Calculated properties

Formula	Case	Method	Remark	Ruthenium–hydrogen bond length [Å]	Distance from Ru to its nearest bonded C neighbour [Å]	Ru-C bond length (max) [Å]	Shortest Ru(adsorbate)–Si(surface) bond length [Å]	d_max(Ru–Si_surf) [Å]	Distance from adsorbate Ru to the bonded surface Ni atom [Å]
bare, unpassivated NiSi(010) (space group No. 62, Pnma setting, b shortest)	Ru atom (bonded to H and 6 C, and to 2 Si and Ni of the surface) of intact adsorbed Ru(EtCp)2, coverage = 0.44/nm2	r²SCAN+rVV10	the thin slab distorts; the surface is metastable, as it has a lower form; partly dissociated, with a bond stretched by over 18%	1.83	2.21	2.32	2.34	2.42	2.95